Simulation summary

CaMg2AsSb (P3m1) by HSEsol → computed band gap 1.53 eV
MnIrCoAl (F-43m) by TM → density of states within about 0.4 eV of the Fermi level 0.544 states/eV per atom, spin polarisation near the Fermi level 80.57 %, largest spin moment on one atom 2.880 μB